First-principles data

Mg2YSi2 [P4/mmm], neutral Si-on-Mg antisite (site 2 of 2), 30-atom cell by DFT-r2SCAN -> D(E) averaged from about 0.4 eV below to about 0.4 eV above EF 0.353 states/eV per atom
Y4CoCu3 [Pmm2], point defect Ni_Co, site fraction 1/4 by DFT-r2SCAN -> D(E) averaged from about 0.4 eV below to about 0.4 eV above EF 0.767 states/eV per atom
L10 MnAl, point defect Co_Mn, site fraction 1/16 by BEEF-vdW -> D(E) averaged from about 0.4 eV below to about 0.4 eV above EF 0.623 states/eV per atom, DOS spin polarization near EF -43.99 %, largest on-site spin moment 2.528 μ_B
ZrCuGe2 [P4/nmm], point defect Ni_Cu, site fraction 1/8 by DFT-PBEsol -> D(E) averaged from about 0.4 eV below to about 0.4 eV above EF 0.426 states/eV per atom
Ba6O5F [C2/m] by r2SCAN+D3(BJ) -> D(E) averaged from about 0.4 eV below to about 0.4 eV above EF 0.181 states/eV per atom
MoW8Ir3Pt3Al9 [P1] by DFT-HSE06 (remark: doubtful: the cell isn't fully relaxed) -> D(E) averaged from about 0.4 eV below to about 0.4 eV above EF 0.493 states/eV per atom, mixing energy relative to Mo3IrPtAl3 and W3IrPtAl3 in the P3 structure 0.768 meV/atom
MgIr3 [I4/mmm], neutral point defect V_Ir (site 1 of 2), 32-atom supercell by r2SCAN+SOC -> D(E) averaged from about 0.4 eV below to about 0.4 eV above EF 0.745 states/eV per atom
SrPdP [Amm2] by HISS -> D(E) averaged from about 0.4 eV below to about 0.4 eV above EF 0.366 states/eV per atom
LaZrGe [P4/nmm], neutral point defect Zr_La, 24-atom supercell by DFT (LDA) -> D(E) averaged from about 0.4 eV below to about 0.4 eV above EF 1.185 states/eV per atom
Zr2MoB6 [P6/mmm], point defect Sc_Zr, site fraction 1/12 by HISS -> D(E) averaged from about 0.4 eV below to about 0.4 eV above EF 0.207 states/eV per atom
RhO2 [Pa-3] by r2SCAN+D3(BJ)-ATM -> D(E) averaged from about 0.4 eV below to about 0.4 eV above EF 0.650 states/eV per atom
La2Pt3InSi4 [C222], Ge substituting for Si (site 3 of 3), 1 in 12 by DFT-HSE06 -> D(E) averaged from about 0.4 eV below to about 0.4 eV above EF 0.255 states/eV per atom